With DFT-r2SCAN, we obtain for PtNiSc2 (Amm2, orthorhombic) an avg. Bader vol. (Sc) of 11.2 Å³, an avg. Bader vol. (Ni) of 21.0 Å³ and an avg. Bader vol. (Pt) of 27.2 Å³.
Calculations on C4H7ClN2Na2O4S (Imma, orthorhombic) with r2SCAN+rVV10 yield an avg. Bader vol. (Na) of 8.4 Å³, an avg. Bader vol. (C) of 7.3 Å³, an avg. Bader vol. (O) of 18.8 Å³, an avg. Bader vol. (N) of 13.0 Å³, an avg. Bader vol. (H) of 3.0 Å³ and an avg. Bader vol. (S) of 32.8 Å³.
Calculations on Au5Sr2Sb3 (Ibam, orthorhombic) with r2SCAN+rVV10 yield an avg. Bader vol. (Sr) of 19.8 Å³, an avg. Bader vol. (Au) of 25.6 Å³ and an avg. Bader vol. (Sb) of 25.1 Å³.
Calculations on C5H6BrClN4 (C2/c) with r2SCAN+rVV10 yield an avg. Bader vol. (C) of 7.3 Å³, an avg. Bader vol. (H) of 4.6 Å³, an avg. Bader vol. (N) of 14.9 Å³, an avg. Bader vol. (Br) of 30.9 Å³ and an avg. Bader vol. (Cl) of 29.3 Å³.
With DFT-r2SCAN, we obtain for LiInSiO4 (Pnma) an avg. Bader vol. (Li) of 3.1 Å³, an avg. Bader vol. (In) of 11.7 Å³, an avg. Bader vol. (Si) of 2.8 Å³ and an avg. Bader vol. (O) of 14.9 Å³.
With r2SCAN+rVV10, we obtain for Y2BiS (R-3m) an avg. Bader vol. (Y) of 16.4 Å³, an avg. Bader vol. (Bi) of 40.8 Å³ and an avg. Bader vol. (S) of 29.2 Å³.
With DFT-r2SCAN, we obtain for Al4ZnCu8 (Pmm2, orthorhombic) an avg. Bader vol. (Cu) of 15.0 Å³, an avg. Bader vol. (Zn) of 15.8 Å³ and an avg. Bader vol. (Al) of 8.2 Å³.
With DFT-r2SCAN, we obtain for cuprite-type disilver oxide an avg. Bader vol. (Ag) of 21.2 Å³ and an avg. Bader vol. (O) of 11.5 Å³.